First-principles data

Compound & Symmetry & Case & Functional & Remark & Result \\
\hline
an adlayer of NO on Al/Ni-terminated NiAl(110) & - & 0.94 nm² cell & RPBE//rev-vdW-DF2 & not checked against measurements; the surface itself rearranges; lies above a mixture of thinner and denser layers in rev-vdW-DF2 & E_ads per adsorbate at 10.7 nm⁻² (average, negative = bound) -0.75 eV \\
amorphous InGaZnO4 of low density (5.53 g/cm³) & - & O atom (bonded to 2 In, 1 Ga and 1 Zn at 1.84 to 2.25 Å), defect-free, quenched sample 2 & r2SCAN with semicore states & such values missed their lab check; a learned potential made the glass & ¹⁷O quadrupole coupling constant (C_Q) -1.90 MHz \\
isolated He⁰–Fe⁰ atom pair & - & ΔE = E_pair − ΣE_atom, lowest electronic state identified & scalar-relativistic CCSD(T) & not checked against measurements & energy relative to the separated atoms at R = 2 Å 0.715 eV; energy relative to the separated atoms at R = 2.2 Å 0.482 eV; energy relative to the separated atoms at R = 2.4 Å 0.292 eV; energy relative to the separated atoms at R = 2.6 Å 0.183 eV; energy relative to the separated atoms at R = 2.8 Å 0.110 eV; energy relative to the separated atoms at R = 3 Å 0.064 eV \\
gas-phase reaction BH2OH → BHO + H2 & - & - & transition-state theory on ωB97M(2)//PBE0-D3(BJ) with Lindemann falloff & the same calculation in ωB97M-V missed its lab check on main-group rates & log10 of the rate constant in s⁻¹ at 300 °C in 100 Pa of N2 -9.7 \\
β-Ga2O3:Nb (C2/m) with [Nb] = 1.6×10²¹ cm⁻³ (4.17% of the Ga sites) & - & dopants: neutral and periodic, site neighbors: 6 O, lattice: undoped r2SCAN, site symmetry: m, SOC: off & HSE06 on r2SCAN geometries & not checked against measurements; dopant states pin the Fermi level, so the carrier count is an estimate & Nb contribution to the conduction band minimum 5.2 %; CBM exchange splitting ΔE_ex (minority − majority) -0.012 eV \\
amorphous SiO2 with 4.1 OH per nm² & - & surface O atom (bonded to Si, and to Zr of the adsorbate; 0.4 Å below the adsorbate-free surface's top heavy atom; one of 2 alike) beside the adsorbed product of the step O-H* + O-Zr(NMe2)3* → (O)2Zr(NMe2)2* + HNMe2 (earlier: Zr(NMe2)4 binds at O-H and loses NMe2 as HNMe2), coverage 0.69 per nm² & HSE06 ΔSCF on r2SCAN+rVV10 geometries & its lab check passed, but had no case like this; one small patch, and a learned potential made the glass; the surface is metastable, as it has a lower form; the product may have lower forms & E_B(O 1s) (adsorbate-free surface E_vac = 0, calibrated to one experimental line) 536.73 eV; oxygen 1s core-electron binding energy shift (ΔCEBE) from the same level in the substrate -1.44 eV \\
clean monoclinic ZrO2(-111) slab & - & O atom (in C2H3O2; bonded to C, and to Zr of the surface; one of 2 alike) of reacted acetic acid (split into C2H3O2 (on Zr) and H (on O)), adsorbed at an areal density of 0.75/nm² & PBEsol ΔSCF on r2SCAN+rVV10 geometries & not checked against measurements; other products may be lower & O 1s core-electron binding energy shift (ΔCEBE) relative to O bound to C in an isolated AcOH molecule -1.10 eV \\
elementary step H2O* + O* → 2OH* on TiN(100) with mixed N/Ti termination & - & - & r2SCAN+rVV10//rev-vdW-DF2 & the same calculation in rev-vdW-DF2 missed its lab check; a lower minimum lies just before the saddle; the top lies below the separated reactants or products & activation energy E_a (reference: reactants adsorbed separately) -0.65 eV \\
SiO2 on the polar faces of GaN & - & Si atom (bonded to 4 O at 1.59 to 1.83 Å; 3.2 Å from the defect's centre; 3.9 Å into the amorphous SiO2 from the interface at the Ga face (0001) of GaN) at an O vacancy (charge +2; 3.6 Å into the amorphous SiO2 from the interface at the Ga face (0001) of GaN) in a stack & HSE06 & one small model of the interface; atoms move off their sites & ground-state intrinsic atomic orbital charge q_IAO of Si 1.84 e \\
gas-phase dissociative ionization e⁻ + Zr(OMe)3 → Zr(OMe)2⁺ + OCH3 + 2 e⁻ & - & - & B2GP-PLYP-D3(BJ)//ωB97X-D3(BJ) & not checked against measurements & thermochemical threshold at 0 K 10.93 eV \\
a single Co adatom on one layer of pseudomorphic Pt on Ru(0001) & - & - & r2SCAN+rVV10 & this method missed its lab check on metal adatoms; the added element's arrangement is assumed & atomic adsorption energy with respect to the isolated atom (negative means binding) -3.590 eV \\
monoclinic HfO2 & P21/c & C on O's site next to interstitial H, charge 0, spin 1/2, on the O site with 3 Hf at a mean 2.08 Å, about C1 symmetry & DD-PBE0 on HSE06 geometries & this charge is never the stable one & spin population summed over all C atoms 0.68 electrons; spin population summed over all H atoms 0.06 electrons; spin population summed over all Hf atoms 0.08 electrons; spin population summed over all O atoms 0.17 electrons \\